First-principles data

formula & system & functional & remark & Fermi level position above the GaAs VBM where the stable charge state changes between 0 and -1 [eV] \\
\hline
regular As-As bond with added NH near the interface of Al2O3 on As-terminated GaAs(001) & 1.0 Å inside the GaAs from interface 1, where its top As-terminated (001) surface meets Al$_{2}$O$_{3}$ & TASK & one site in one model; one charge is only metastable; a lower structure may be missing; the passivant doesn't stay bonded at the defect; the defect moves or rebonds away from this site; includes a wider rearrangement of the stack; the same calculation in HSE06 missed its lab check & -0.12 \\
near-interface H_i at the GaAs(110)/HfO$_{2}$ interface & 1.7 Å into the amorphous HfO2 from interface 2, the lower (110) face of GaAs against HfO2, bonded to 1 O at charge +1, bonded to 1 Ga + 1 Hf at charge -1 & r²SCAN & one site in one model; one charge is only metastable; the H stays a proton, with its electrons on the stack's own atoms; its depth differs with its charge; the same calculation in HSE06 missed its lab check & -0.10 \\